| Crystal | Functional | Remark | Migration barrier of the Rh vacancy (along [001]) [eV] | Migration barrier of the Rh vacancy (along [1-30]) [eV] | Migration barrier of the Rh self-interstitial (along [001]) [eV] | Migration barrier of the Rh self-interstitial (along [1-30]) [eV] |
|---|---|---|---|---|---|---|
| self-diffusion along the (310)[001] Σ5 symmetric tilt grain boundary of fcc Rh | DFT-r2SCAN | this method missed its lab check | 0.80 | 0.85 | 0.27 | 0.21 |